cubic PbTiO3 (110) with a rhombohedral BiFeO3 (11-20) overlayer was studied in r2SCAN+rVV10 with HSE06 band edges, where its valence band offset of the film with respect to the substrate equals -0.190 eV and its conduction band offset of the film with respect to the substrate equals 0.483 eV. Within r2SCAN+rVV10, Im-3m Na(110) on P4/nmm ZrSiS(001) is found to have an interfacial work of separation of 0.904 J m⁻², a shortest interfacial contact distance of 2.85 Å and a contact potential across the interface of -1.89 eV. Within r2SCAN+rVV10, F-43m CuBr(110) on F-43m GaAs(110) is found to have an interfacial work of separation of 0.911 J m⁻², a shortest interfacial contact distance of 2.29 Å and an interface dipole potential of 0.134 eV. the Ge–Si0.65625Ge0.34375 heterointerface on a (110) Ge substrate was studied in HSE06 + SOC, where its conduction band offset of the second layer with respect to the first layer equals -0.245 eV, its valence band offset of the first layer with respect to the second layer equals 0.390 eV, its calculated E_g(first layer) equals 0.716 eV and its calculated E_g(second layer) equals 0.861 eV. Within r2SCAN+rVV10, the hexagonal GdInO3 (11-20)/tetragonal CuGaS2 (101) interface is found to have an interfacial work of separation of 0.938 J m⁻², a shortest interfacial contact distance of 1.87 Å and an interface dipole potential of -1.25 eV. Within r2SCAN+rVV10 with HSE06 band edges, hexagonal AlN (10-10) with a t-HfO2 (001) overlayer, coincidence cell 4 is found to have a valence band offset of the film with respect to the substrate of -1.90 eV and a conduction band offset of the film with respect to the substrate of -1.24 eV. Within r2SCAN+rVV10 with HSE06 band edges, the NaCl-type PaAs (100)/zinc-blende BN (100) interface (remark: this method failed a lab check: a barrier's change between two metals on one substrate) is found to have an electron Schottky barrier of 2.69 eV and a hole Schottky barrier of 3.11 eV. the Ag (001)/NaTaO3 (010) interface was studied in r2SCAN+rVV10, where its metal–substrate distance equals 2.22 Å.